Within r2SCAN+rVV10, La6SiSb2S3 (space group C2/m) is found to have an electric field gradient Vzz at Si of -0.40 ×10²¹ V/m², a quadrupole asymmetry parameter for silicon of 0.89, an electric field gradient Vzz at Sb of 1.96 ×10²¹ V/m², a quadrupole asymmetry parameter for antimony of 0.66, a size of the Sb NMR quadrupolar coupling CQ of 25.8 MHz and a highest zero-field quadrupole resonance frequency of the Sb nuclei of 7.22 MHz.